DFT results

Task: estimate the r²SCAN+rVV10 result for polar orthorhombic (Pca21) HfO2 with Ce on 6.25% of the cation sites ((111) film at 0% biaxial strain, one quasi-random Hf30Ce2O64 cell).
Answer: average Bader charge of Ce 2.41 e, average Bader charge of Hf 2.73 e and average Bader charge of O -1.36 e

Q: What does r²SCAN+rVV10 give for monoclinic (P21/c) HfO2 with Ce on 12.5% of the cation sites (clamped to the polar phase's (111) plane at +2% biaxial strain, in its own lowest orientation, one quasi-random Hf28Ce4O64 cell)?
A: The average Bader charge of Ce is 2.41 e, the average Bader charge of Hf is 2.72 e and the average Bader charge of O is -1.34 e.